DFT results

Task: estimate the r2SCAN meta-GGA result for Ba2La2MgZr3O12 (P1).
Answer: net moment 0.0 μB/atom

Q: What does r2SCAN+rVV10 give for Sn<sub>2</sub>HgMgAs<sub>4</sub> (#82)?
A: The net moment is 0.0 μB/atom.

Q: What does vdW-DF3-opt2 give for Ti<sub>2</sub>NCl<sub>2</sub> (#164)?
A: The net moment is 0.0 μB/atom.

Task: estimate the r2SCAN meta-GGA result for MoScSr<sub>2</sub>O<sub>6</sub> (#14).
Answer: net moment 0.1 μB/atom